Computed values

Au5Ta in P4/mmm, no. 123, +1.5% uniaxial deformation along [100] / LDA / mean atomic volume 16.6 A^3/atom